DFT results

- rutile GeO$_2$ (P4$_2$/mnm, no. 136), oxygen divacancy, q = +1, S = 1/2, ~C_2h: DD-PBE0 on HSE06 geometries net spin on all the Ge atoms 0.60 electrons, net spin on all the O atoms 0.40 electrons